formula	space group	case	functional	remark	isotropic ²⁷Al HFCC [MHz]	axial part b of the aluminum-27 hyperfine interaction (A∥ = A_iso + 2b) [MHz]
α-Al2O3	-	Ge–Mg complex (Ge_{Al}–Mg_{Al}), charge -1, spin 1/2, about C3 symmetry, nucleus: Al with 6 O at 1.84 to 1.99 Å, 3.5 Å from the atom with the most spin, mean of 3 alike	DFT-HSE06	this charge is never the stable one; the isotropic part lacks core polarization	6.45	0.59
wurtzite AlN	P63mc	Mg–Zr complex (Mg_{Al}–Zr_{Al}), charge +1, spin 1/2, about Cs symmetry, nucleus: Al with 4 N at 1.87 to 1.91 Å, 1.91 Å from the atom with the most spin	PBEsol on HSE06 geometries	the isotropic part lacks core polarization	-15.8	0.58